C<sub>15</sub>H<sub>11</sub>NO<sub>4</sub>S [P-1, #2] by r²SCAN+rVV10 → DOS effective mass m<sub>d</sub>* of the conduction band 5.6 m_0, conduction-band effective DOS at room temperature 3.3e+20 per cm³, E<sub>CB2</sub> − E<sub>CB1</sub> 0.10 eV, m<sub>h</sub> 9.8 m_0, hole DOS mass m<sub>dh</sub> 11 m_0, valence band effective density of states N<sub>v</sub> at room temperature 8.9e+20 per cm³
PtInF<sub>7</sub> [P2<sub>1</sub>/c, #14] by r2SCAN → DOS effective mass m<sub>d</sub>* of the conduction band 1.8 m_0, conduction-band effective DOS at room temperature 6e+19 per cm³, E<sub>CB2</sub> − E<sub>CB1</sub> 0.00 eV, m<sub>h</sub> 15 m_0, hole DOS mass m<sub>dh</sub> 17 m_0, valence band effective density of states N<sub>v</sub> at room temperature 1.7e+21 per cm³
Sr<sub>2</sub>Ag<sub>3</sub>RuO<sub>6</sub> [C2/m, #12] by r2SCAN → DOS effective mass m<sub>d</sub>* of the conduction band 2.0 m_0, conduction-band effective DOS at room temperature 6.9e+19 per cm³, energy offset of the next same-spin conduction band 0.50 eV, m<sub>h</sub> 2.4 m_0, hole DOS mass m<sub>dh</sub> 2.5 m_0, valence band effective density of states N<sub>v</sub> at room temperature 9.7e+19 per cm³
NiSO<sub>4</sub> [Pnma, #62] by r²SCAN+U → DOS effective mass m<sub>d</sub>* of the conduction band 12 m_0, conduction-band effective DOS at room temperature 1.1e+21 per cm³, energy offset of the next same-spin conduction band 0.00 eV, m<sub>h</sub> 3.4 m_0, hole DOS mass m<sub>dh</sub> 4.5 m_0, valence band effective density of states N<sub>v</sub> at room temperature 2.4e+20 per cm³
Cu<sub>2</sub>MgSnTe<sub>4</sub> [I-4, #82] by r²SCAN+rVV10 → DOS effective mass m<sub>d</sub>* of the conduction band 0.38 m_0, conduction-band effective DOS at room temperature 5.9e+18 per cm³, E<sub>CB2</sub> − E<sub>CB1</sub> 1.20 eV, m<sub>h</sub> 0.54 m_0, hole DOS mass m<sub>dh</sub> 1.4 m_0, valence band effective density of states N<sub>v</sub> at room temperature 4.4e+19 per cm³
Na<sub>3</sub>Np<sub>2</sub>MoN<sub>6</sub> [C2/m, #12] by r2SCAN → DOS effective mass m<sub>d</sub>* of the conduction band 7.1 m_0, conduction-band effective DOS at room temperature 4.8e+20 per cm³, energy offset of the next same-spin conduction band 0.04 eV, m<sub>h</sub> 0.43 m_0, hole DOS mass m<sub>dh</sub> 4.7 m_0, valence band effective density of states N<sub>v</sub> at room temperature 2.5e+20 per cm³
Rb<sub>2</sub>BiNpO<sub>6</sub> [Fm-3m, #225] by r2SCAN → DOS effective mass m<sub>d</sub>* of the conduction band 48 m_0, conduction-band effective DOS at room temperature 8.5e+21 per cm³, E<sub>CB2</sub> − E<sub>CB1</sub> 0.82 eV, m<sub>h</sub> 6.4 m_0, hole DOS mass m<sub>dh</sub> 21 m_0, valence band effective density of states N<sub>v</sub> at room temperature 2.4e+21 per cm³
RbCe2SbS8 [Cm] by r²SCAN+rVV10 → DOS effective mass m<sub>d</sub>* of the conduction band 29 m_0, conduction-band effective DOS at room temperature 3.9e+21 per cm³, E<sub>CB2</sub> − E<sub>CB1</sub> 0.00 eV, m<sub>h</sub> 5.5 m_0, hole DOS mass m<sub>dh</sub> 11 m_0, valence band effective density of states N<sub>v</sub> at room temperature 8.6e+20 per cm³